Task: estimate the r2SCAN+SOC result for W$_{4}$Cu (space group I4/m).
Answer: formation enthalpy 0.33 eV per atom

Task: estimate the mBJ result for GaBP$_{2}$ (space group P-4m2) (under uniaxial strain of -0.8% in the [100] direction).
Answer: calculated band gap E$_{g}$ 1.20 eV